Crystal	Symmetry	Case	Theory	Nearest-neighbor Mn–O distance (6 O atoms) [Å]	Mn–O bond-stretching stiffness for each of the 6 O atoms closest to Mn [eV/Å²]	Nearest-neighbor Mn–Al distance (2 Al atoms) [Å]	Mn–Al bond-stretching stiffness for each of the 2 Al atoms closest to Mn [eV/Å²]
alpha-alumina	R-3c	Mn interstitial (Mn_i), charge +3, 2 unpaired electrons	PBEsol	1.91	10.4	2.26	10.4